Computed values

Crystal & Symmetry & Functional & Density [g/cc] & Mean nearest-neighbour distance [Å] & Length of lattice vector a [Å] & c-axis lattice parameter [Å] & Mean W-site bond distance (CN = 6) [Å] \\
\hline
WSeTe & P$\bar{6}$m2 & PBE+D3(BJ) & 9.841 & 2.633 & 3.385 & 13.28 & 2.633 \\